Formula & Case & Theory & Remark & Result \\
\hline
a-InGaZnO4 & Ga atom (bonded to 4 O; 2.62 Å from the defect) at interstitial H (charge -1; as a hydroxyl; nearest metals Ga at 2.3 Å, In at 2.4 Å, Ga at 2.4 Å, Ga at 2.6 Å and In at 3.0 Å) & r²SCAN & not checked against measurements; a learned potential made the glass; metals trap two of the electrons, and in HSE06 such forms are almost never as stable as charge +1; includes a lasting rearrangement of the glass; without the cell's charged background, about 0.2 eV higher per unit of positive charge; with the core hole its sign may differ & initial-state Ga 1s core-level binding energy shift relative to the Ga average in the defect-free film 0.14 eV; initial-state Ga 1s core-level shift (CLS) from the same atom's binding energy in the pristine structure -0.10 eV \\
amorphous SiO2 surface bearing 4.1 OH groups per nm² & reaction O-H* + Ti(NMe2)4 → O-Ti(NMe2)3* + HNMe2 (Ti(NMe2)4 = tetrakis(dimethylamido)titanium) at a full inhibitor layer of bis(dimethylamino)dimethylsilane (bound by SiMe2(NMe2)2 + H* → SiC4H12N* + C2H7N; 2.1 per nm²), less one molecule per cell,, 1.45 nm² surface unit cell & r²SCAN+rVV10 & not checked against measurements; one patch of a glass that a learned potential made; the reference layer relaxed to a lower form; the slab has a lower form & saddle-point energy relative to the isolated reactants -0.69 eV; ΔE‡ (from the adsorbed state) 0.07 eV; transition-state destabilization by the inhibitor (positive if raised), inhibited minus uninhibited surface at their respective best sites 0.67 eV; reaction energy before product desorption, relative to the separated reactants -1.51 eV; E(separated products) − E(separated reactants) -1.18 eV \\
the reaction Al(C2H5)3Cl* → Al(C2H5)3* + Cl* on Al-terminated γ-TiAl(110) & - & harmonic transition-state theory on optB88-vdW//rev-vdW-DF2 & the same calculation in rev-vdW-DF2 missed its lab check on barriers; only an estimate, as no saddle converged & log10 of the forward rate coefficient in s⁻¹ at 200 °C 7.2; log10 of the forward rate coefficient in s⁻¹ at 300 °C 8.3; log10 of the forward rate coefficient in s⁻¹ at 400 °C 9.0; log10 of the backward rate constant in site⁻¹ s⁻¹ at 300 °C and unit coverages 10.2 \\
(0001) surface of ruthenium with every fcc hollow occupied by one hydrogen atom & O atom (bonded to Ru; one of 2 alike) of intact adsorbed RuO4, surface coverage 0.99 nm⁻² & PBEsol ΔSCF on r²SCAN+rVV10 geometries & its lab check passed, but had no case like this; at best metastable, as a reacted form is lower; a charge-transfer final state, so the main line may lie higher & O 1s binding energy (referenced to the Fermi level, calibrated to one measured line) 529.49 eV \\
4H-carborundum & Fe_C center, 4H, C k site, neutral charge state, off-site Fe (interstitial–vacancy-like), defect concentration 1×10²⁰ cm⁻³, directionally averaged & HSE06 (partly with r²SCAN force constants) + T-matrix and Boltzmann transport & the same calculation in r2SCAN missed its lab check; from a small supercell, whose images affect the defect strongly & phonon thermal conductivity at 300 K with the defect's mass mismatch but unchanged force constants 252 W/m·K; lattice thermal conductivity κ_L at 300 K including only the force-constant perturbation of the defect 207 W/m·K \\
amorphous Si3N4 with 4.3 F and 4.3 NH per nm² & etch step (*N)SiF3 + HF(g) + HF(g) → *NH + HF(g) + SiF4(g) (HF breaking the last Si-N back bond, with a second HF as the proton's relay; once the site has reacted with 2 HF), at the Si that starts bonded to F at 1.57, F at 1.57, F at 1.58 and N at 1.68 Å, whose 1.68 Å bond breaks, 1.16 nm² cell & RPBE//r²SCAN+rVV10 & not checked against measurements; its edge-sharing tetrahedra may be unusually reactive; one patch of a glass that a learned potential made; one site of one small amorphous model; the reference surface relaxed to a lower form; the surface is metastable, as it has a lower form & net energy change from isolated reactants to isolated products -0.75 eV; reaction energy ΔE_r (free reactants to adsorbed products, desorption excluded) -0.71 eV; combined desorption energy of the two volatile products -0.04 eV \\
H-terminated Si0.75Ge0.25(001)-(2×1) apart from the reaction site, pseudomorphically strained to Si (−1.0%) & reaction Si2H6(g) → SiH3* + SiH3* (dissociative adsorption) at the two atoms of one dimer (bare Ge and bare Ge), surface cell area 2.36 nm² & rev-vdW-DF2//r²SCAN+rVV10 & not checked against measurements; one random arrangement of the alloy & E_ads of the unreacted molecule (negative = bound) -0.40 eV; ΔE_rxn from the separated reactants to the product -1.90 eV \\
dimerized Si(100)-(2×1) slab with one Si–OH and one Si–H bond per dimer (all Si–OH on the same side of the row) & band of the C-H stretch of CH2 bonded to C and N (the lower in wavenumber of 2 such; one mode per cell) at the reacting site after the step O-H* + Hf(NEtMe)4 → O-Hf(NEtMe)3* + HNEtMe, 1.2 nm² supercell & PBEsol & the product may have lower forms & harmonic frequency ω 2858 cm^-1 \\